{"compound": "α-Al₂O₃", "system": "La substituting for Al complexed with the Cu interstitial, charge +3, spin 1, about C1 symmetry, nucleus: Cu with 6 O at 1.87 to 1.93 Å and 1 Al at 2.27 Å, part of the defect and with the most spin", "method": "hybrid DFT (HSE06)", "remark": "transition-metal guests' couplings missed their lab check; the orbital term is left out, and may be large", "anisotropic part (A∥ − A_iso)/2 of the ⁶³Cu hyperfine interaction [MHz]": -9.72}
{"compound": "monoclinic HfO2", "space_group": "P21/c", "system": "La on Hf's site next to interstitial Cu, charge -1, spin 1/2, about C1 symmetry, nucleus: Cu with 3 O at 1.94 to 2.23 Å and 4 Hf at 2.59 to 2.77 Å, part of the defect and with the most spin", "method": "r2SCAN on HSE06 geometries", "remark": "transition-metal guests' couplings missed their lab check; this charge is never the stable one; the orbital term is left out, and may be large", "anisotropic part (A∥ − A_iso)/2 of the ⁶³Cu hyperfine interaction [MHz]": 39.3}
{"compound": "B4 ZnO", "system": "Cu substituting for Zn complexed with N substituting for O, charge -1, spin 1/2, about C3v symmetry, nucleus: Cu with 1 N at 1.87 Å and 3 O at 2.04 Å, part of the defect and with the most spin", "method": "r2SCAN on HSE06 geometries", "remark": "transition-metal guests' couplings missed their lab check; the orbital term is left out, and may be large", "anisotropic part (A∥ − A_iso)/2 of the ⁶³Cu hyperfine interaction [MHz]": 242}